Calculated properties

the gas-phase dissociation HfEt(NMe2)3 → HfEt(NMe2)2 + NMe2 was studied in PBE0-D3(BJ)//ωB97X-D3(BJ) (remark: not checked against measurements), where its bond dissociation energy at 0 K equals 4.05 eV. Within ωB97M-V//ωB97X-D3(BJ), the gas-phase dissociation InClI → InI + Cl (remark: not checked against measurements) is found to have a bond dissociation energy at 0 K of 2.05 eV. the gas-phase dissociation 4-MeC6H4NH2 → C7H8N (SMILES Cc1ccc([NH])cc1) + H (parent molecule: 4-methylaniline) was studied in ωB97M-V//ωB97X-D3(BJ) (remark: not checked against measurements), where its bond dissociation energy at 0 K equals 3.83 eV. Within r2SCAN-D4//ωB97X-D3(BJ), the gas-phase dissociation MgBr2 → MgBr + Br (remark: not checked against measurements) is found to have a bond dissociation energy at 0 K of 4.08 eV.